Computed values

[HSE06 on r²SCAN geometries] Si (Fd-3m), interstitial Hf at the 30° Shockley partial, Burgers vector 1/6⟨112⟩, line along ⟨110⟩, glide plane (111), core structure: glide set, with its core atoms paired along the line, one defect per 15.4 Å of line (remark: not checked against measurements): ground-state charge of the core-segregated defect with E_F at the middle of the band gap = 1 e, stable q (bulk site, E_F − E_V = E_g/2) = 1 e, ε(+2/+1) − E_VBM,bulk at the core = 0.39 eV, ε(+1/0) − E_VBM,bulk at the core = 0.70 eV, charge transition level ε(+3/+2) in the bulk, relative to the VBM = 0.07 eV, charge transition level ε(+2/+1) in the bulk, relative to the VBM = 0.25 eV
[HSE06 on r²SCAN geometries] GaAs (F-43m), Al on Ga's site at the As core of the 90° Shockley partial, Burgers vector 1/6⟨112⟩, line along ⟨110⟩, glide plane (111), core structure: glide set, with the double-period reconstruction, one defect per 16.0 Å of line (remark: not checked against measurements): ground-state charge of the core-segregated defect with E_F at the middle of the band gap = 0.00 e, stable q (bulk site, E_F − E_V = E_g/2) = 0.00 e, ε(0/-3) − E_VBM,bulk at the core = 0.94 eV